First-principles data

optB88-vdW gives ZrNbRe2 (P4/mmm) (+2.25% shear strain between [100] and [001]) a D(E) averaged from about 0.2 eV below to about 0.2 eV above E_F of 0.620 states/eV per atom and a mean magnitude of the group velocity on the Fermi surface of 5.250 10⁵ m/s.
vdW-DF3-opt1 predicts that YPd2Ga (P63/mmc) (at 9 GPa) has a D(E) averaged from about 0.2 eV below to about 0.2 eV above E_F of 0.500 states/eV per atom.
HSE06 gives cobalt monosilicide (Pnma) (+1.2% biaxial strain in the (001) plane) a D(E) averaged from about 0.2 eV below to about 0.2 eV above E_F of 0.218 states/eV per atom, an E(ε) − E(0) of 3.973 meV per atom and an average in-plane stress (tensile positive) of 4.647 GPa.
LDA predicts that TiAgZnSn (P4mm) has a D(E) averaged from about 0.2 eV below to about 0.2 eV above E_F of 0.569 states/eV per atom and a mean magnitude of the group velocity on the Fermi surface of 3.265 10⁵ m/s.
LDA predicts that SrMg4Sc (F-43m) (+2.4% uniaxial strain along [110]) has a D(E) averaged from about 0.2 eV below to about 0.2 eV above E_F of 0.936 states/eV per atom.
LDA predicts that Pt4AgTiCu4 (Pmmm) (-4.5% biaxial strain in the (100) plane) has a D(E) averaged from about 0.2 eV below to about 0.2 eV above E_F of 0.402 states/eV per atom.
mBEEF predicts that Mg2YSi2 (P4/mmm) has a D(E) averaged from about 0.2 eV below to about 0.2 eV above E_F of 0.285 states/eV per atom.
r²SCAN gives Mg6PdIn2 (P-62m) a D(E) averaged from about 0.2 eV below to about 0.2 eV above E_F of 0.324 states/eV per atom.
r²SCAN+rVV10 gives CaNi2P2 (I4/mmm) a D(E) averaged from about 0.2 eV below to about 0.2 eV above E_F of 0.422 states/eV per atom.
HSE06 predicts that hafnium indium carbide (R3m) has a D(E) averaged from about 0.2 eV below to about 0.2 eV above E_F of 0.183 states/eV per atom and a mean magnitude of the group velocity on the Fermi surface of 7.678 10⁵ m/s.
r²SCAN gives MgRuGa (Pmmm) (+2.4% biaxial strain in the (100) plane) a D(E) averaged from about 0.2 eV below to about 0.2 eV above E_F of 0.665 states/eV per atom, a mean magnitude of the group velocity on the Fermi surface of 4.260 10⁵ m/s, an E(ε) − E(0) of 8.750 meV per atom and an average in-plane stress (tensile positive) of 2.765 GPa.
mBEEF predicts that Zr2MoAg (P4/mmm) has a D(E) averaged from about 0.2 eV below to about 0.2 eV above E_F of 0.793 states/eV per atom and a mean magnitude of the group velocity on the Fermi surface of 4.018 10⁵ m/s.
PBEsol predicts that Sc2HfInC (P4/mmm) (+0.5% uniaxial strain along [110]) has a D(E) averaged from about 0.2 eV below to about 0.2 eV above E_F of 0.408 states/eV per atom, an E(ε) − E(0) of 0.297 meV per atom and a uniaxial stress σ (positive in tension) of 1.039 GPa.
LDA predicts that Sc4P3Se (Pm-3m) has a D(E) averaged from about 0.2 eV below to about 0.2 eV above E_F of 0.204 states/eV per atom, a shear modulus (VRH average) of 72.27 GPa, an aggregate Young's modulus Y (VRH) of 177.9 GPa, a C11 of 258.6 GPa, a C12 of 35.72 GPa and a C44 of 53.71 GPa.
HSE06 predicts that ZrIrGa5 (P4/mmm) has a D(E) averaged from about 0.2 eV below to about 0.2 eV above E_F of 0.304 states/eV per atom.
PBEsol gives Hf2ZrRuN4 (P-6m2) a D(E) averaged from about 0.2 eV below to about 0.2 eV above E_F of 0.561 states/eV per atom.